Simulation summary

According to r2SCAN meta-GGA, orthorhombic As2 In2 Sc1 Ta1 in F222, orthorhombic ((001)-plane biaxial strain: +2.25%) has a density of states N(E) averaged over approximately E_F ± 0.2 eV of 0.455 states/eV per atom.